Computed values

PBE0-D3(BJ)/SMD//B3LYP-D4 run on aqueous Si(SiH₃)F₂-H + NH₂O⁻ reaction (Si-H cleavage, Si cluster model), 3 additional explicit water molecules, 1 M etchant, associative pathway, not the lowest path found (remark: this method missed its lab check; rough, as a constrained structure stands in for a saddle) finished: Gibbs energy barrier at 25 °C (largest rise from the reactants or any minimum reached first) = 52.2 kJ/mol
r2SCAN-D4/SMD//B3LYP-D4 run on aqueous-phase hydrolysis of the Si-O linkage by H₃O⁺ in the Si(OH)₂F-OSi(OH)₃ cluster representing SiO₂, 1 further explicit water, etchant at 1 mol/L, associative path (remark: this method missed its lab check; with so few waters the barrier may be far off) finished: Gibbs energy barrier at 25 °C (largest rise from the reactants or any minimum reached first) = 89.2 kJ/mol, log10 of the Eyring rate per bond in s⁻¹ (25 °C, 1 mol/L of etchant) = -2.8